Simulation summary

Within DD-r²SCAN + one-dimensional multiphonon theory with HSE06 coupling, the Au(Si)–C(Si) complex in c-Si (total spin moment of 0 μB in the +1 charge state and 1 μB in the 0 charge state) (remark: such values missed their lab check badly, and real capture can be far faster) is found to have a hole capture cross-section σ_p at 300 K via direct multiphonon emission, defect charge q = 0 before capture of 3e-15 cm².
One Ar atom in amorphous ZrO2 (at one cell's lowest site, centred 2.31 Å from the nearest atom of the undisturbed glass, closest contact Ar to O 2.50 Å) was studied in rev-vdW-DF2 on r²SCAN+rVV10 geometries (remark: not checked against measurements; a learned potential made the glass; bonds of the glass change), where its E(host + dissolved gas) − E(host) − E(free gas) equals 1.35 eV.
initially clean rutile SnO2(110) with 2.3 adsorbed HCl molecules per nm² (1.29 nm² supercell) was studied in r²SCAN+rVV10 (remark: from a provisional projection; sensitive to the slab's thickness), where its average Cl–Sn ICOHP of added Cl bonded to 1 Sn equals -5.02 eV and its mean BO(Cl–Sn) by ICOBI, added Cl bonded to 1 Sn equals 0.67.
one added water molecule (whole or as two hydroxyls) in amorphous In-Zn oxide (In:Zn = 2:1) (at a site beside a void where it rests at charge 0 as two hydroxyls, with O bonded to Zn at 1.99 Å, In at 2.29 Å, In at 2.33 Å, and O bonded to Zn at 1.94 Å, Zn at 2.06 Å, In at 2.37 Å) was studied in HSE06 (remark: a learned potential made the glass; not checked against measurements, and a related check on crystals missed; one site in one model; includes a lasting rearrangement of the glass), where its energy of two hydroxyls relative to the intact molecule equals -0.84 eV.